Simulation summary

According to r2SCAN, a substitutional Hg impurity at the Al site (site 1 of 2) in Li9Al4 (space group P-1, No. 2) (site fraction 1/8) (remark: doubtful: it includes the strain energy of another functional's geometry) has a substitution energy of -0.38 eV.
At the PBE+D3(BJ) level, a freestanding sheet of Hg2GeO4 (space group Fddd, No. 70) (1-layer-thick film) shows a cleavage energy of 0.85 J/m².
According to PBE, the (100) surface of CaNiGeH (space group P4/nmm) (3.9 Å film) has a density of states within about 0.2 eV of the Fermi level of 0.542 states/eV per atom.
At the MACE-MPA-0+D3(BJ) (machine-learned potential) level, a freestanding sheet of ordered Zr0.5Ti0.5NCl (space group Pmm2, No. 25) (N = 3 layers) shows a cleavage energy of 0.31 J/m².